Simulation summary

Cs2TeO2F4 [C2/m], N substituting for O, 1 in 8 | ωB97X | calculated widest gap near the Fermi level: 8.268 eV | calculated gap between filled and empty levels: 8.268 eV | net spin moment of the cell: 1 μB | largest spin moment on one atom: 0.627 μB
Cd<sub>7</sub>ZnSeTe<sub>7</sub> [#160], neutral Te antisite on the Cd site (Te<sub>Cd</sub>) (site 3 of 7), 48-atom cell | HSE06 | calculated widest gap near the Fermi level: 0.905 eV | calculated gap between filled and empty levels: 0.905 eV
Cs<sub>3</sub>PtH<sub>5</sub> [#127] | HSE06 | calculated widest gap near the Fermi level: 3.111 eV | calculated gap between filled and empty levels: 3.111 eV
Sc<sub>2</sub>GaAlN<sub>4</sub> [#10] | LMBJ | calculated widest gap near the Fermi level: 2.141 eV | calculated gap between filled and empty levels: 2.141 eV
Li2BaSiSSe3 [Cm], Te substituting for S, 1 in 8 | PBEsol | calculated widest gap near the Fermi level: 1.843 eV | calculated gap between filled and empty levels: 1.843 eV
Al<sub>3</sub>N<sub>2</sub>P [#8], neutral P-site vacancy (V<sub>P</sub>) (site 1 of 2), 36-atom cell | HSE06 | calculated widest gap near the Fermi level: 0.654 eV | calculated gap between filled and empty levels: 0.654 eV | net spin moment of the cell: 1 μB | largest spin moment on one atom: 0.061 μB
LiH<sub>3</sub>NI [#4], neutral Ar at an interstitial site (Ar<sub>i</sub>), 48-atom cell | rVV10 | calculated widest gap near the Fermi level: 3.687 eV | calculated gap between filled and empty levels: 3.687 eV
Pb<sub>4</sub>SnSe<sub>2</sub>Te<sub>3</sub> [#44], neutral Te-site vacancy (V<sub>Te</sub>) (site 3 of 3), 30-atom cell | TM | calculated widest gap near the Fermi level: 0.285 eV | calculated gap between filled and empty levels: 0.285 eV